DFT results

We ran r2SCAN meta-GGA on Si: the Si(001) surface with 1 B, 2 Cl and 2 H added, structure dfc5cd and found that its relative energy (starting structure = 0) is 0.05 eV.